Calculated properties

PET-MAD-S 1.6 (machine-learned potential) predicts that In2PAs [P3m1] has a formation enthalpy of 0.0 eV/atom.
RPA@r2SCAN gives V4ZnSnC2 [P-6m2] a formation enthalpy of -0.4 eV/atom.
rVV10 predicts that ZrFeH [Pmma] has a formation enthalpy of -0.3 eV/atom.
TM predicts that Fe2Co3Ga [P-3m1] (remark: doubtful: it includes the strain energy of another functional's geometry) has a formation enthalpy of -0.3 eV/atom.
WC predicts that Ba2La2ZnW2O12 [R-3] (remark: doubtful: it includes the strain energy of another functional's geometry) has a formation enthalpy of -2.8 eV/atom.
DFT-LDA predicts that CoPt2Cu2Al [Fmm2] (remark: doubtful: it includes the strain energy of another functional's geometry) has a formation enthalpy of 0.0 eV/atom.
MACE-MPA-0 (machine-learned potential) gives Na3TaO4 [I-42m] a formation enthalpy of -2.4 eV/atom.
DFT (PBEsol) gives WAu2Ni2 [C2/m] a formation enthalpy of 0.1 eV/atom.